First-principles data

| Compound | Space group | Theory | Result |
|---|---|---|---|
| Sc3Mg2Ag4 | P-3m1 | r2SCAN meta-GGA | Bader partial charge averaged over Sc sites 1.36 e; Bader partial charge averaged over Mg sites 1.46 e; Bader partial charge averaged over Ag sites -1.75 e |
| La2Ni5Ir5 | Pmmm | r2SCAN meta-GGA | ε2 at 3 eV excluding the intraband (Drude) term 13; ε2 at 5 eV excluding the intraband (Drude) term 6.8 |
| Nb3Ni20B6 | Fm-3m | r2SCAN meta-GGA | bare plasma frequency ωpl 2.44 eV; √⟨v_F²⟩ 1.77 ×10⁵ m/s; bulk resistivity × electron mean free path 16.0 ×10⁻¹⁶ Ω m² |
| TlTcH2Br8 | C2/m | r²SCAN+rVV10 shifted to the HSE06 gap | zero-frequency electronic refractive index 2.99; electronic contribution to the dielectric constant 8.92; refractive index at 589 nm 2.10; long-wavelength Δn 1.963; birefringence at 589 nm 1.422; direct optical absorption onset E_onset at 1 μm⁻¹ 1.05 eV |
| Ag2Zn8Ga | C2/m | r2SCAN meta-GGA | 400–700 nm absorption cross section per volume of a sphere in water in the small-particle limit 7.5 μm²/μm³; 700–1350 nm absorption cross section per volume of a sphere in water in the small-particle limit 1.4 μm²/μm³ |
| ScPd5S | P4/mmm | r2SCAN meta-GGA | bulk resistivity times mean free path along the axis where the product is largest 21.5 ×10⁻¹⁶ Ω m² |
| La2ScGa | P21/m | r2SCAN meta-GGA | spectral width of the hyperbolic regime 0.00 eV; average interband ε₂ between 800 and 2500 nm 45 |
| LaMgAg2Al2 | P-3m1 | r2SCAN meta-GGA | reflectance (λ = 450 nm) 54 %; reflectance (λ = 550 nm) 52 %; reflectance (λ = 633 nm) 47 %; reflectance (λ = 650 nm) 47 % |